Calculated properties

formula, space group, system, method, result
Ba₂TlPCl₂, "P6̄m2, hexagonal", uniaxially strained by -0.75% along [11̄00], r²SCAN, lattice constant a 4.477 Å; lattice constant c 11.95 Å; density 4.625 g/cm³; mean distance to the nearest neighbour 3.205 Å; shortest distance from P to its first shell of neighbours 3.155 Å; longest distance from P to its first shell of neighbours 3.159 Å
FeCo3B4, Pmm2, -, MACE-MPA-0 (machine-learned potential), volume 7.8 Å³/atom
Ta2Pt9Ni, P4/mmm, -, PBEsol+SOC, magnetic moment 0.06 μB/atom
zirconium titanate, "P2/c, monoclinic", "-3% equibiaxial strain in (010), other strain components zero", r²SCAN, mean distance to the nearest neighbour 1.896 Å; shortest distance from O to its first shell of neighbours 1.826 Å; longest distance from O to its first shell of neighbours 1.909 Å
Zr₂ZnO, "Cmcm, orthorhombic", -, r²SCAN, calculated band gap 0.00 eV
ScAgIn₂, "P4/mmm, tetragonal", "67% unlike-species pairs, P4/mmm ordering", MACE-MPA-0 (machine-learned potential), volume 21.7 Å³/atom
Pb₃ZnTe₄, "R3̄m, rhombohedral", -, HSE12, calculated smallest direct gap 1.131 eV
Ba₃ScAlO₆, "Cmmm, orthorhombic", -, rigid-ion Morse (force field), highest zone-centre vibration of the computed cell 732.8 cm⁻¹; energy relative to the Cmcm order 1.824 meV/atom